First-principles data

At the PBEsol level, YAuInAl4 (No. 123) shows a ΔHf of -0.34 eV/atom.

At the HSE06 level, BaSrAsI (R3m) (+0.8% biaxial strain in the (11-20) plane) shows a lowest optical-branch frequency at the BZ center (negative for an imaginary mode) of 47.47 cm-1.

At the r2SCAN level, BSi2As (No. 122) shows a calculated band-gap energy of 0.27 eV.

According to optB88-vdW, Zn3TeS2 (No. 24) has an electron effective mass of 0.09 m_e.